DFT results

CdSn6ZnO8 (space group Pm)
functional: OFR2
density of states within about 0.4 eV of the Fermi energy: 0.138 states/eV per atom

hexagonal W-Ru compound WRu5(10-10) (space group P-62m, hexagonal), 16.3 Å thick film
functional: r2SCAN+rVV10
electron work function: 4.5 eV

hexagonal Nb-Ni compound NbNi2 (space group P63/mmc, hexagonal)
functional: PBEsol
density of states within about 0.4 eV of the Fermi energy: 1.333 states/eV per atom

γ-Nb4N3 (space group I4/mmm, tetragonal), Y_Nb (5-fold site), site fraction 1/20
functional: HSE06
density of states within about 0.4 eV of the Fermi energy: 0.325 states/eV per atom

La2Pt4PdGa3 (space group C222), Pb substituting for Ga (8-fold site), 1 in 9
functional: r²SCAN
density of states within about 0.4 eV of the Fermi energy: 0.451 states/eV per atom

orthorhombic BaLaCuS2Se (space group Cmcm, orthorhombic), neutral Cu_S, 36-atom simulation cell, with respect to the elemental phases
functional: HSE06
remark: doubtful: it includes the strain energy of another functional's geometry
E_f: 5.2 eV

monoclinic Ti2Si3C5 (space group Cm, monoclinic)
functional: r2SCAN+rVV10
remark: doubtful: it includes the strain energy of another functional's geometry
E_f: -0.2 eV/atom

monoclinic AsS2 (space group P21, monoclinic), Pd_S (site 8 of 8), site fraction 1/16
functional: r2SCAN+rVV10
calculated widest DOS gap near the Fermi level EF: 1.133 eV
calculated highest occupied to lowest unoccupied eigenvalue gap: 1.133 eV